First-principles data

We ran rev-vdW-DF2//PBE0-D3(BJ) on the gas-phase reaction H2O2 → 2 OH (remark: not checked against measurements) and found that its reaction enthalpy at 298 K is 242.7 kJ/mol. When the gas-phase reaction NH2CH2CH2NH2 → CH2CHNH2 + NH3 is calculated with CCSD(T)//PBE0-D3(BJ) (remark: not checked against measurements), the reaction enthalpy at 298 K is 30.0 kJ/mol. We ran ωB97M-V//ωB97X-D3(BJ) on the vapor-phase ligand metathesis of CuCl with BH3 giving CuH and BH2Cl (remark: not checked against measurements) and found that its reaction enthalpy at 298 K is 21.5 kJ/mol, its Gibbs energy of reaction at 100 °C and 1 bar is 19.6 kJ/mol, its Gibbs energy of reaction at 200 °C and 1 bar is 19.1 kJ/mol, its Gibbs energy of reaction at 300 °C and 1 bar is 18.6 kJ/mol and its Gibbs energy of reaction at 400 °C and 1 bar is 18.1 kJ/mol. We ran r2SCAN-D4//PBE0-D3(BJ) on the gas-phase reaction SeHEt → Se + C2H6 (remark: not checked against measurements) and found that its reaction enthalpy at 298 K is 159.7 kJ/mol. When the gas-phase reaction WH6 + NH3 → WH5(NH2) + H2 is calculated with CCSD(T)//PBE0-D3(BJ) (remark: not checked against measurements), the reaction enthalpy at 298 K is -112.8 kJ/mol. When the gas-phase reaction RuO4 → RuO2 + O2 is calculated with rev-vdW-DF2//PBE0-D3(BJ) (remark: not checked against measurements), the reaction enthalpy at 298 K is 419.9 kJ/mol. When the gas-phase reaction Al(CH3CH(CH2)CH3)2(CH2CHCH2) → Al(CH3CH(CH2)CH3)(CH2CHCH2)(CH3CHCH2) + CH3 is calculated with RPBE//PBE0-D3(BJ) (remark: not checked against measurements), the reaction enthalpy at 298 K is 265.1 kJ/mol. We ran r2SCAN-D4//PBE0-D3(BJ) on the gas-phase reaction Al(CH3CH(CH2)CH3)3 → Al(CH3CH(CH2)CH3) + CH3CH(CH3)CH2CH2CH(CH3)CH3 (remark: not checked against measurements) and found that its reaction enthalpy at 298 K is 157.4 kJ/mol.